First-principles data

Nb$_{2}$PdAl$_{3}$(21-30) surface (P6$_{3}$/mmc, No. 194) by DFT (r2SCAN) => surface energy 2.24 J/m²
Hf$_{5}$Sn$_{3}$(10-10) surface (P6$_{3}$/mcm, No. 193) by DFT (r2SCAN) (remark: on (10−10), next to Hf) => energy barrier for dissociating gaseous CH$_{4}$ on the surface (r²SCAN) 0.341 eV, activation barrier E$_{a}$ for CH$_{4}$(ads) dissociation calculated with the r2SCAN functional 0.46 eV, r²SCAN transition state energy for dissociative chemisorption of CH$_{4}$ 0.34 eV
SrGa(HAsO$_{4}$)(AsO$_{4}$)·2H$_{2}$O(10-2) surface (P2$_{1}$, No. 4) by r2SCAN+rVV10 => ionization potential 6.71 eV
Sc$_{2}$Ti$_{2}$O$_{7}$ (Fd-3m, No. 227) by r2SCAN+rVV10 => conduction-band effective mass 1.44 m_0